Computed values

Co9H [C2/m]
functional: r²SCAN
maximum local moment m_max: 1.95 μB
μ_0M_s: 1.89 T
magnitude of the spin polarization at the Fermi level: 67 %
E(lowest non-FM order) − E(FM): 80 meV per magnetic atom